Calculated properties

gaseous SnF4(CO), name: carbonyltetrafluorotin
functional: binary-encounter-Bethe (BEB) theory on G0W0 levels//ωB97X-D3(BJ)
remark: not checked against measurements
electron-impact TICS at 15 eV: 0.00261 Å²
electron-impact TICS at 20 eV: 1.37 Å²
electron-impact TICS at 30 eV: 4.62 Å²
electron-impact TICS at 50 eV: 8.10 Å²
electron-impact TICS at 70 eV: 9.55 Å²
electron-impact TICS at 100 eV: 10.2 Å²

gaseous TaF5(OH2), name: aquapentafluorotantalum
functional: binary-encounter-Bethe (BEB) theory on G0W0 levels//ωB97X-D3(BJ)
remark: not checked against measurements
electron-impact TICS at 15 eV: 0.0371 Å²
electron-impact TICS at 20 eV: 1.78 Å²
electron-impact TICS at 30 eV: 5.43 Å²
electron-impact TICS at 50 eV: 9.38 Å²
electron-impact TICS at 70 eV: 11.1 Å²
electron-impact TICS at 100 eV: 12.0 Å²

gaseous ClF3, name: chlorine trifluoride
functional: binary-encounter-Bethe (BEB) theory on G0W0 levels//ωB97X-D3(BJ)
remark: not checked against measurements
electron-impact TICS at 15 eV: 0.123 Å²
electron-impact TICS at 20 eV: 0.988 Å²
electron-impact TICS at 30 eV: 3.00 Å²
electron-impact TICS at 50 eV: 5.26 Å²
electron-impact TICS at 70 eV: 6.21 Å²
electron-impact TICS at 100 eV: 6.63 Å²

gaseous SiHCl3, name: trichlorosilane (TCS)
functional: binary-encounter-Bethe (BEB) theory on G0W0 levels//ωB97X-D3(BJ)
remark: not checked against measurements
electron-impact TICS at 15 eV: 1.29 Å²
electron-impact TICS at 20 eV: 4.60 Å²
electron-impact TICS at 30 eV: 9.05 Å²
electron-impact TICS at 50 eV: 12.5 Å²
electron-impact TICS at 70 eV: 13.0 Å²
electron-impact TICS at 100 eV: 12.4 Å²

gaseous GaCl(OH)2, name: chlorodihydroxogallium
functional: binary-encounter-Bethe (BEB) theory on G0W0 levels//ωB97X-D3(BJ)
remark: not checked against measurements
electron-impact TICS at 15 eV: 0.937 Å²
electron-impact TICS at 20 eV: 3.00 Å²
electron-impact TICS at 30 eV: 5.96 Å²
electron-impact TICS at 50 eV: 8.75 Å²
electron-impact TICS at 70 eV: 9.60 Å²
electron-impact TICS at 100 eV: 9.70 Å²

gaseous SnF4(OH2), name: aquatetrafluorotin
functional: binary-encounter-Bethe (BEB) theory on G0W0 levels//ωB97X-D3(BJ)
remark: not checked against measurements
electron-impact TICS at 15 eV: 0.0292 Å²
electron-impact TICS at 20 eV: 1.55 Å²
electron-impact TICS at 30 eV: 4.66 Å²
electron-impact TICS at 50 eV: 8.00 Å²
electron-impact TICS at 70 eV: 9.38 Å²
electron-impact TICS at 100 eV: 9.97 Å²